With PBEsol on HSE06 geometries, we obtain for Ru substituting for Zn in ZnO (zinc oxide) (charge +1, spin 5/2, about C3v symmetry, nucleus: Zn with 4 O at 1.95 to 2.01 Å, 3.3 Å from the atom with the most spin, mean of 6 alike) a CQ(⁶⁷Zn) of 10.7 MHz and a N↑ − N↓ in the atom's Voronoi cell of 0.016 electrons.
Calculations on a pair made of an O interstitial and Hf substituting for In in InGaZnO4 (indium gallium zinc oxide) (P2/m) (Ga and Zn ordered in rows, charge 0, spin 1/2, on the In site with 6 O at a mean 2.19 Å, about Cs symmetry, nucleus: Zn with 6 O at 2.02 to 2.26 Å, 2.07 Å from the atom with the most spin) with HSE06 (remark: this charge is never the stable one) yield a CQ(⁶⁷Zn) of 15.0 MHz, a η_EFG of 0.47, a N↑ − N↓ in the atom's Voronoi cell of -0.005 electrons, a net s-electron spin within the atom's projector augmented-wave sphere of -0.006 electrons, an atomic p spin population ρp (PAW sphere) of -0.005 electrons and an atomic d spin population ρd (PAW sphere) of 0.006 electrons.